DFT results

Within HSE12s, Ta8Ir [I4/mmm] is found to have a computed VBM–CBM gap of 0.00 eV.

Cu2HgSnSe3S [Cm] was studied in AM05, where its computed VBM–CBM gap equals 0.00 eV.

A nanosheet of AsP3 [Pm] (4-layer) was studied in HSE06+D3(BJ) (remark: doubtful: the cells may differ in a second way, such as a distortion that only some of them made, so their differences needn't come from the stated change), where its computed VBM–CBM gap equals 0.00 eV.

Mo2InGaO8 [C2] was studied in hybrid DFT (HSE06), where its computed VBM–CBM gap equals 1.47 eV.

Within hybrid DFT (HSE06), a (010) film of LaCo2Zn5 (about 7 Å thick (on the ordered crystal's own axes), with Ga for the outermost Zn) is found to have a computed VBM–CBM gap of 0.00 eV.

Within evGW@r2SCAN, Cd2Ge2PAs3 [C2] is found to have a computed VBM–CBM gap of 0.75 eV.

an YS2(0 1 0) slab [C2/m] (8.5 Å thick) was studied in HISS+SOC, where its computed VBM–CBM gap equals 3.33 eV.

Within hybrid DFT (HSE06), a (110)-oriented slab of Hf2ZnIn (approx. thickness 8 Å, Al instead of the outermost In) is found to have a computed VBM–CBM gap of 0.00 eV.

NbMo3 [Immm] was studied in DFT (r2SCAN), where its computed VBM–CBM gap equals 0.00 eV.

AgZn4 [Immm] was studied in DFT (PBEsol), where its computed VBM–CBM gap equals 0.00 eV.

Within hybrid DFT (HSE06), MoPd7Rh [Fmm2] is found to have a computed VBM–CBM gap of 0.00 eV.

Within vdW-DF2, Au2AlGaS4 [I222] is found to have a computed VBM–CBM gap of 1.26 eV.